crystal optics for second-harmonic generation (r²SCAN+D4's bands, shifted to HSE06's gap) run on aluminium oxyfluoride (R3m, No. 160), wavelength: 1064 finished: birefringence at 1064 nm = 0.040, shortest phase-matched harmonic = 234 nm
DFT-HSE06 run on Rb3GeSe3 (C2/m) finished: calculated band gap = 2.72 eV
DFT-r2SCAN run on RuCoF8 (P-1, No. 2) (remark: the magnetic order is undecided) finished: largest atomic moment = 2.82 μB, magnetisation = 0.00 T, lead of parallel spins over the best other order = -19 meV per magnetic atom
DFT-r2SCAN run on CrTiO(PO4) (C2/c) finished: largest atomic moment = 3.01 μB, magnetisation = 0.39 T, lead of parallel spins over the best other order = 3 meV per magnetic atom
DFT-r2SCAN run on Pt3Pu2Si5 (Ibam, No. 72) finished: largest atomic moment = 4.89 μB, magnetisation = 0.00 T, size of the spin polarisation at Fermi level = 0.0 %, lead of parallel spins over the best other order = -33 meV per magnetic atom
r²SCAN+rVV10 run on zirconium monobromide (P-3m1, No. 164) (remark: the magnetic order is undecided) finished: largest atomic moment = 0.08 μB, magnetisation = 0.03 T, size of the spin polarisation at Fermi level = 48 %, lead of parallel spins over the best other order = 3 meV per magnetic atom
DFT-r2SCAN run on WEuBa2O6 (Fm-3m, No. 225) finished: largest atomic moment = 6.39 μB, magnetisation = 0.52 T, lead of parallel spins over the best other order = 16 meV per magnetic atom
DFT-HSE06 run on KAuSe2 (P4/mbm) finished: calculated least direct gap = 1.90 eV